Simulation summary

formula & symmetry & case & experiment & theory & remark & result \\
\hline
RhSn intermetallic & P6₃/mmc, hexagonal & - & - & PBEsol & - & density of states at the Fermi energy 0.364 states/eV per atom; Fermi-surface average of v_F 7.905 10⁵ m/s \\
InGaNAs & Pmm2, orthorhombic & - & - & optB88-vdW & - & density of states at the Fermi energy 0.252 states/eV per atom; Fermi-surface average of v_F 5.023 10⁵ m/s \\
strontium calcium cadmium antimonide SrCaCd₄Sb₄ & P3̄m1, trigonal & +0.5% equibiaxial strain in (0001) & - & PBEsol & - & density of states at the Fermi energy 0.016 states/eV per atom; energy relative to the unstrained structure 0.307 meV/atom; avg. in-plane stress (+ = tension) 0.450 GPa \\
CSi₂ & C2/m, monoclinic & - & - & PBEsol & - & density of states at the Fermi energy 0.196 states/eV per atom \\
barium strontium tantalum oxide BaSrTa₂O₆ & P4/mmm, tetragonal & uniaxial strain ε = +1.6% along [100] & - & PBE & doubtful: the k-mesh, or the interpolation on it, may be too coarse & density of states at the Fermi energy 0.244 states/eV per atom \\
PbSiGe₂ & P3m1, trigonal & -1.5% equibiaxial strain in (0001) & - & PBE & - & density of states at the Fermi energy 0.241 states/eV per atom; energy relative to the unstrained structure 4.347 meV/atom; avg. in-plane stress (+ = tension) -1.562 GPa \\
VN (vanadium nitride) & P6₃mc, hexagonal & +0.5% equibiaxial strain in (0001) & - & SCAN & - & density of states at the Fermi energy 0.457 states/eV per atom; Fermi-surface average of v_F 2.405 10⁵ m/s \\
TaC (tantalum carbide) & P6₃/mmc, hexagonal & pressure: 10 GPa & - & r2SCAN & - & density of states at the Fermi energy 0.293 states/eV per atom; Fermi-surface average of v_F 6.707 10⁵ m/s \\
delta-tantalum nitride & - & - & - & PBE & - & density of states at the Fermi energy 0.366 states/eV per atom; Fermi-surface average of v_F 10.33 10⁵ m/s \\
Ni (nickel) & - & - & shear modulus = 77 GPa (annealed), Young's modulus = 205 GPa (fcc, 288 K), C11 = 250 GPa (298 K) & r2SCAN & - & density of states at the Fermi energy 1.160 states/eV per atom; Fermi-surface average of v_F 3.751 10⁵ m/s; degree of spin polarisation around E_F -76.62 %; Voigt–Reuss–Hill shear modulus 109.3 GPa; E_Hill 280.8 GPa; elastic tensor component C11 310.3 GPa \\
lead zirconium ruthenium oxide Pb₂ZrRuO₆ & P4/mmm, tetragonal & - & - & AM05 & - & density of states at the Fermi energy 0.360 states/eV per atom; degree of spin polarisation around E_F -7.95 %; maximum local spin moment 1.091 μ_B \\
titanium bismuth manganese oxide TiBiMn₂O₆ & R3, rhombohedral & - & - & revPBE & - & density of states at the Fermi energy 0.486 states/eV per atom; degree of spin polarisation around E_F -100 %; maximum local spin moment 4.406 μ_B \\
tungsten niobium carbide W₂NbC₃ & P3̄m1, trigonal & - & - & PW91 & - & density of states at the Fermi energy 0.424 states/eV per atom \\
europium iron titanium oxide EuFeTi₂O₆ & Fm3̄m, cubic & pressure: 12 GPa & - & PBEsol & - & density of states at the Fermi energy 0.850 states/eV per atom; degree of spin polarisation around E_F 18.41 %; maximum local spin moment 6.373 μ_B \\
Ga2HgSn & Cm & on the lattice of HgPb2Sn & - & PBEsol & - & density of states at the Fermi energy 0.519 states/eV per atom \\
ordered W₀.₅Mo₀.₅ & Cmmm, orthorhombic & +2% equibiaxial strain in (100) & - & vdW-DF-cx & - & density of states at the Fermi energy 0.527 states/eV per atom; Fermi-surface average of v_F 7.807 10⁵ m/s \\
niobium sulfide Nb₂S₅ & P2/m, monoclinic & - & - & r2SCAN & - & density of states at the Fermi energy 0.670 states/eV per atom \\
tantalum tin carbide TaSnC₂ & P4̄m2, tetragonal & - & - & WC & - & density of states at the Fermi energy 0.418 states/eV per atom; Fermi-surface average of v_F 5.132 10⁵ m/s \\
PdAg & P-6m2 & - & - & PBE & - & density of states at the Fermi energy 0.513 states/eV per atom; Fermi-surface average of v_F 6.205 10⁵ m/s \\
Sn₂CGe & R3m, rhombohedral & - & - & r2SCAN & - & density of states at the Fermi energy 0.142 states/eV per atom \\
Al (aluminum) & - & - & - & TPSS & - & density of states at the Fermi energy 0.414 states/eV per atom; Fermi-surface average of v_F 14.09 10⁵ m/s \\
yttrium indium nitride YInN₂ & P4/mmm, tetragonal & - & - & r2SCAN & - & density of states at the Fermi energy 0.004 states/eV per atom \\
ruthenium cobalt zinc silicide RuCoZnSi & F4̄3m, cubic & pressure: 6 GPa & - & PW91 & - & density of states at the Fermi energy 1.180 states/eV per atom; Fermi-surface average of v_F 3.270 10⁵ m/s; degree of spin polarisation around E_F -48.65 %; maximum local spin moment 0.912 μ_B \\
HgPb₂Sn intermetallic & Cm, monoclinic & pressure: 6 GPa & - & AM05 & - & density of states at the Fermi energy 0.455 states/eV per atom; Fermi-surface average of v_F 11.15 10⁵ m/s \\
PdNi3Ge4 & Pm & at 10 GPa & - & PBE & - & density of states at the Fermi energy 0.248 states/eV per atom \\
Ge2VSbSe5 & P3m1 & - & - & rVV10 & - & density of states at the Fermi energy 0.337 states/eV per atom; degree of spin polarisation around E_F 99.77 %; maximum local spin moment 1.917 μ_B \\
strontium copper nickel arsenide SrCuNiAs₂ & I4̄m2, tetragonal & - & - & PBE & - & density of states at the Fermi energy 0.377 states/eV per atom \\
LiAg₃ intermetallic & P6₃/mmc, hexagonal & +1% equibiaxial strain in (0001) & - & PBE & - & density of states at the Fermi energy 0.308 states/eV per atom; energy relative to the unstrained structure 1.689 meV/atom; avg. in-plane stress (+ = tension) 1.380 GPa \\
NiAg intermetallic & P6̄m2, hexagonal & - & - & PBE & - & density of states at the Fermi energy 0.886 states/eV per atom; Fermi-surface average of v_F 3.322 10⁵ m/s \\
V₅CN₄ & I4/m, tetragonal & - & - & AM05 & - & density of states at the Fermi energy 0.752 states/eV per atom \\
Fe₂Co₃Ni₃ intermetallic & Pmmm, orthorhombic & - & - & optB86b-vdW & - & density of states at the Fermi energy 0.888 states/eV per atom; degree of spin polarisation around E_F -57.68 %; maximum local spin moment 2.675 μ_B \\
ordered TiSi₀.₅Ge₀.₅ & Pmmm, orthorhombic & pressure: 10 GPa & - & LDA & doubtful & density of states at the Fermi energy 0.495 states/eV per atom \\